DFT results

At the r2SCAN+rVV10 and r2SCAN level, Rb2AgBr3 (Pnma) shows a wavenumber ν̃ of the most intense IR line of 99 cm-1, an IR intensity of the most intense mode of 59.3 km/mol, an infrared intensity sum of 286 km/mol and a highest polar longitudinal optical phonon frequency of 150 cm-1.